1. Mo14TaW (P4/mmm), neutral Ta on the Mo site (site 5 of 5), periodic cell with 32 atoms: DFT-PBEsol density of states within about 0.4 eV of the Fermi energy 0.559 states/eV per atom
2. P2RuSc6 (P-62m): MGGAC computed bandgap energy 0.00 eV
3. Ag2Cu7 (P-31m): PET-OMat-S (machine-learned potential) polycrystalline shear modulus in the Voigt-Reuss-Hill approximation 35.05 GPa, Hill Young's modulus EH 96.19 GPa, elastic constant C11 184.8 GPa, elastic constant C12 104.0 GPa, elastic constant C13 86.94 GPa, elastic constant C33 201.8 GPa
4. Fe5GaGeMn (Amm2): DFT-r2SCAN total magnetic moment per atom 1.79 μB/atom
5. Au2S5SeTh2Tl2 (Amm2): DFT-r2SCAN (remark: doubtful: it includes the strain energy of another functional's geometry) ThTlAuSe3–ThTlAuS3 mixing energy (Cmcm endmembers as reference) 1.042 meV atom⁻¹
6. Fe3Si4(0 1 0) surface (C2/m), 9.0 Å thin film: DFT (LDA) density of states within about 0.2 eV of the Fermi energy 1.057 states/eV per atom, spin polarization near EF -25.77 %, highest spin magnetic moment among all atomic sites 1.670 μ_B
7. Co6FeNi5 (Immm): DFT-r2SCAN bulk modulus B 212 GPa
8. trinickel aluminide (Ni3Al) (Pmmn), (0 0 1)-oriented surface, 12.8 Å thin film: HSEsol density of states within about 0.2 eV of the Fermi energy 0.434 states/eV per atom
9. AlNb2Ru3(1 1 0) surface (P4/mmm), 8.7 Å thin film: optB86b-vdW (remark: doubtful) density of states within about 0.2 eV of the Fermi energy 0.540 states/eV per atom
10. cobalt tellurite (CoTeO3) (Pnma): DFT-HSE06 (remark: not the ground state) computed bandgap energy 3.72 eV
11. cadmium metastannate (CdSnO3) (R32), substitutional Ag on the Cd site, 1 in every 6 substituted: DFT-PBEsol cell spin magnetic moment 1.036 μ_B, highest spin magnetic moment among all atomic sites 0.400 μ_B
12. Ge6Si5C (Pm), As substituting for Ge (site 2 of 6), 1 in 12: MACE-MPA-0 (machine-learned potential) ΔE_sub -0.14 eV